formula & space group & case & functional & remark & emission width at 300 K (electron capture at charge 0) [eV] \\
\hline
ordered PbZr0.5Ti0.5O3 & P4mm, tetragonal & Al-on-Ti substitution & r2SCAN with HSE06 band edges & further charges may be stable & 0.62 \\